- ScZnAlSn [Pmmm]: DFT-r2SCAN (remark: metallic, and in good metals electrons carry most of the heat) bulk/shear modulus ratio 1.72, longitudinal sound velocity 4.99 km/s, transverse sound velocity 2.85 km/s, average acoustic velocity 3.17 km/s, Debye characteristic temperature 356 K, κ$_{ph}$,min 0.85 W m-1 K-1
- intermetallic NiRh$_4$CuIn$_2$ [P4/mmm]: DFT-r2SCAN (remark: metallic, and in good metals electrons carry most of the heat) bulk/shear modulus ratio 2.95, longitudinal sound velocity 5.03 km/s, transverse sound velocity 2.43 km/s, average acoustic velocity 2.73 km/s, Debye characteristic temperature 333 K, κ$_{ph}$,min 0.92 W m-1 K-1
- TiTa5Nb4 [P4/mmm]: DFT-r2SCAN (remark: metallic, and in good metals electrons carry most of the heat) bulk/shear modulus ratio 3.70, longitudinal sound velocity 4.44 km/s, transverse sound velocity 1.98 km/s, average acoustic velocity 2.24 km/s, Debye characteristic temperature 254 K, κ$_{ph}$,min 0.68 W m-1 K-1
- MgPt2In4 [R-3m]: DFT-r2SCAN (remark: metallic, and in good metals electrons carry most of the heat) bulk/shear modulus ratio 3.03, longitudinal sound velocity 3.35 km/s, transverse sound velocity 1.61 km/s, average acoustic velocity 1.81 km/s, Debye characteristic temperature 189 K, κ$_{ph}$,min 0.45 W m-1 K-1
- yttrium ruthenium aluminum carbide YRu$_2$AlC [Cmcm]: DFT-r2SCAN (remark: metallic, and in good metals electrons carry most of the heat) bulk/shear modulus ratio 2.86, longitudinal sound velocity 5.83 km/s, transverse sound velocity 2.84 km/s, average acoustic velocity 3.20 km/s, Debye characteristic temperature 381 K, κ$_{ph}$,min 1.0 W m-1 K-1
- yttrium gallium arsenide Y$_2$GaAs [Cmcm]: DFT-r2SCAN (remark: metallic, and in good metals electrons carry most of the heat) bulk/shear modulus ratio 1.52, longitudinal sound velocity 5.07 km/s, transverse sound velocity 3.01 km/s, average acoustic velocity 3.33 km/s, Debye characteristic temperature 341 K, κ$_{ph}$,min 0.73 W m-1 K-1
- calcium palladium phosphide Ca$_3$Pd$_2$P$_3$ [Cmcm]: DFT-r2SCAN (remark: metallic, and in good metals electrons carry most of the heat) bulk/shear modulus ratio 1.74, longitudinal sound velocity 5.44 km/s, transverse sound velocity 3.10 km/s, average acoustic velocity 3.45 km/s, Debye characteristic temperature 377 K, κ$_{ph}$,min 0.87 W m-1 K-1
- NaLa(CO3)2 [Pmc21]: DFT-r2SCAN bulk/shear modulus ratio 2.28, longitudinal sound velocity 5.56 km/s, transverse sound velocity 2.93 km/s, average acoustic velocity 3.27 km/s, Debye characteristic temperature 426 K, κ$_{ph}$,min 1.2 W m-1 K-1